PBEsol run on SrCu3O4 (space group Cmmm), Sb substituting for Cu (site 1 of 2), 1 in 12 finished: a = 5.493 Å, unit cell dimension b = 10.92 Å, unit-cell parameter c = 3.609 Å, ⟨dNN⟩ (dopant site, 4-fold coordination) = 2.081 Å, ΔV_atom/V_atom = 2.957 %
mBEEF run on Ti2TaSn (space group P4/mmm), (110) surface, 7.2 Å film (remark: doubtful: it includes the strain energy of another functional's geometry) finished: surface energy = 1.72 J/m^2
HSE06 run on LaPO4 (space group P6222), Sn substituting for P, 1 in 6 finished: net spin magnetization integrated over the cell = 1 μB, largest single-site spin moment (m_max) = 0.211 μB
HSE06 run on silver thioarsenate (Ag3AsS4) (space group No. 31) (remark: doubtful) finished: calculated widest band gap in the vicinity of the Fermi level = 1.603 eV
vdW-DF-cx run on PdCu2Sn2 (space group P-6m2) finished: average DOS within approximately ±0.2 eV of the Fermi level = 0.295 states/eV per atom
rVV10 run on ULi2Br6 (space group No. 163) (remark: not the ground state) finished: largest single-site spin moment (m_max) = 1.940 μB
HSE06 run on Nb2Ta (space group No. 65), neutral hydrogen at an interstitial site (H_i), 24-atom cell, Ta-rich (remark: doubtful: it includes the strain energy of another functional's geometry) finished: defect formation energy = -0.68 eV
PBEsol run on TaHfSi2C4 (space group No. 156), nitrogen incorporated on the carbon sublattice (NC) (next to 3 Hf and 1 Ta), 25% N finished: average DOS within approximately ±0.4 eV of the Fermi level = 0.256 states/eV per atom
HISS run on PtIrBa6 (space group No. 148) finished: average DOS within approximately ±0.2 eV of the Fermi level = 0.815 states/eV per atom
r2SCAN+rVV10 run on Y3ScO6 (space group R-3), Al substituting for Sc (site 1 of 2), 1 in 4 finished: energy of substitution = 1.50 eV
HSE06 run on Co3Nb2Ge (space group No. 194) finished: calculated VBM–CBM gap = 0.00 eV
MACE-MPA-0+D3(BJ) (machine-learned potential) run on SrZnO2 (space group P3121) finished: Hill shear modulus = 28.96 GPa, Young's modulus (Voigt–Reuss–Hill average) = 78.83 GPa, elastic stiffness constant C11 = 139.9 GPa, elastic stiffness constant C12 = 88.42 GPa, elastic stiffness constant C13 = 68.72 GPa, elastic stiffness constant C33 = 124.4 GPa
r2SCAN run on CuPdTe4 (space group No. 10) finished: a = 5.302 Å, unit cell dimension b = 3.999 Å, unit-cell parameter c = 7.147 Å
r2SCAN+SOC run on SnGe2(001) surface (space group No. 63), 3.4 Å film, hydrogen-capped finished: VBM depth below vacuum = 4.38 eV
PBEsol run on Al6Cu3Ni2Pt (space group No. 99), neutral antisite nickel on the copper sublattice (NiCu) (next to 8 Al, 5 Cu and 1 Ni), 48-atom cell finished: average DOS within approximately ±0.4 eV of the Fermi level = 0.263 states/eV per atom
HSE06 run on SnGe2ZnO4 (space group Pm) (remark: doubtful: it includes the strain energy of another functional's geometry) finished: ΔH_mix relative to Sn3ZnO4 (Pm) and Ge3ZnO4 (Pm) = -2.591 meV/atom